r2SCAN gives Ca2InSi2 (Cmmm) an enthalpy of formation of -0.5 eV atom⁻¹.
r2SCAN predicts that Mn6AlGe (P4/mmm) has a main component V_zz of the EFG tensor at Al of -0.59 ×10²¹ V/m², an EFG asymmetry (Al) of 0.10, an Al NQCC (absolute value) of 2.07 MHz, a highest nuclear quadrupole resonance frequency of aluminum of 0.621 MHz, a main component V_zz of the EFG tensor at Ge of 2.61 ×10²¹ V/m² and an EFG asymmetry (Ge) of 0.41.
r2SCAN predicts that YPt2Ga3 (C2/m) has a V/N of 18 Å^3/atom.
r2SCAN gives NbV2Sn (P4/mmm) an average atomic basin volume of niobium from Bader analysis of 17.9 Å^3, an average atomic basin volume of vanadium from Bader analysis of 13.0 Å^3 and an average atomic basin volume of tin from Bader analysis of 22.3 Å^3.
r2SCAN gives Zn4Ta2O9 (P-1) a computed rate of change of the minimum vertical gap with the natural logarithm of volume of 1.28 eV and a bulk modulus under hydrostatic loading of 133 GPa.
r2SCAN+rVV10 predicts that SrAl2SnS6 (C2/c) has a VB1–VB2 splitting of 0.00 eV.
r2SCAN+rVV10 predicts that InAl4Te7 (Pmn21) has an average atomic basin volume of indium from Bader analysis of 33.3 Å^3, an average atomic basin volume of aluminum from Bader analysis of 8.5 Å^3 and an average atomic basin volume of tellurium from Bader analysis of 48.0 Å^3.
r2SCAN shifted to the HSE06 gap predicts that MgMn5Se6 (C2/m) has a RI at 589 nm (vibration direction 34° from b) of 2.96, a refractive index at 589 nm in a direction 46° from the a axis of 3.03 and a principal refractive index at 589 nm (axis inclined 39° to c) of 3.04.